Simulation summary

## thallium silver iodide TlAgI2 in I4/mcm, tetragonal
r2SCAN+rVV10 results
rms vibrational amplitude of thallium in the c direction at 298 K: 0.177 Å
rms displacement of Tl perpendicular to c at 298 K: 0.206 Å
rms vibrational amplitude of silver in the c direction at 298 K: 0.163 Å
rms displacement of Ag perpendicular to c at 298 K: 0.232 Å
rms vibrational amplitude of iodine in the c direction at 298 K: 0.158 Å
rms displacement of I perpendicular to c at 298 K: 0.153 Å

## MgMnP4O12 in C2/c, monoclinic
r2SCAN+U results
u_rms(P) along a at 298 K: 0.078 Å
square root of the b-axis mean-square displacement of P at 298 K: 0.074 Å
rms vibrational amplitude of phosphorus in the c direction at 298 K: 0.082 Å
u_rms(O) along a at 298 K: 0.102 Å
square root of the b-axis mean-square displacement of O at 298 K: 0.107 Å
rms vibrational amplitude of oxygen in the c direction at 298 K: 0.105 Å

## alpha-IrSn4
r²SCAN results
rms vibrational amplitude of iridium in the c direction at 298 K: 0.066 Å
rms displacement of Ir perpendicular to c at 298 K: 0.071 Å
rms vibrational amplitude of tin in the c direction at 298 K: 0.085 Å
rms displacement of Sn perpendicular to c at 298 K: 0.088 Å

## HfGeS in P4/nmm, tetragonal
r²SCAN results
rms vibrational amplitude of hafnium in the c direction at 298 K: 0.058 Å
rms displacement of Hf perpendicular to c at 298 K: 0.062 Å
rms vibrational amplitude of germanium in the c direction at 298 K: 0.066 Å
rms displacement of Ge perpendicular to c at 298 K: 0.063 Å
rms vibrational amplitude of sulfur in the c direction at 298 K: 0.066 Å
rms displacement of S perpendicular to c at 298 K: 0.068 Å

## ScB2C2 in Pbam, orthorhombic
r²SCAN results
u_rms(Sc) along a at 298 K: 0.061 Å
square root of the b-axis mean-square displacement of Sc at 298 K: 0.059 Å
rms vibrational amplitude of scandium in the c direction at 298 K: 0.060 Å
u_rms(B) along a at 298 K: 0.052 Å
square root of the b-axis mean-square displacement of B at 298 K: 0.052 Å
rms vibrational amplitude of boron in the c direction at 298 K: 0.073 Å

## wurtsalt ZnZrN2
r²SCAN results
rms vibrational amplitude of zinc in the c direction at 298 K: 0.061 Å
rms displacement of Zn perpendicular to c at 298 K: 0.094 Å
rms vibrational amplitude of zirconium in the c direction at 298 K: 0.074 Å
rms displacement of Zr perpendicular to c at 298 K: 0.058 Å
rms vibrational amplitude of nitrogen in the c direction at 298 K: 0.065 Å
rms displacement of N perpendicular to c at 298 K: 0.066 Å

## monoclinic BaCO3 in P2_1/m, monoclinic
r²SCAN results
u_rms(O) along a at 298 K: 0.125 Å
square root of the b-axis mean-square displacement of O at 298 K: 0.112 Å
rms vibrational amplitude of oxygen in the c direction at 298 K: 0.136 Å

## ordered Hf0.75Zr0.25S2 in R-3m, rhombohedral
r2SCAN+rVV10 results
rms vibrational amplitude of hafnium in the c direction at 298 K: 0.136 Å
rms displacement of Hf perpendicular to c at 298 K: 0.079 Å
rms vibrational amplitude of zirconium in the c direction at 298 K: 0.151 Å
rms displacement of Zr perpendicular to c at 298 K: 0.081 Å
rms vibrational amplitude of sulfur in the c direction at 298 K: 0.112 Å
rms displacement of S perpendicular to c at 298 K: 0.091 Å